Calculated properties

We ran optB86b-vdW on the (001) C54 RuAl₂ surface (8.8 Å thick) and found that its work function is 4.7 eV. When the (11-20) BaPdAg₂ surface (space group #166) (9.3 Å thick) is calculated with HSE06, the work function is 3.3 eV. When the (100) CaY₂As₂ surface (space group #127) (7.8 Å thick) is calculated with PBEsol, the work function is 3.3 eV. When the (100) FeCo₄Ni₈ surface (space group #12) (3.9 Å thick) is calculated with PBEsol, the work function is 4.5 eV.